First-principles data

Compound, Symmetry, Theory, Remark, E_f [eV/atom]
Co3CuN, "Pm-3m, #221", RPA@PBEsol, doubtful: it includes the strain energy of another functional's geometry, 0.10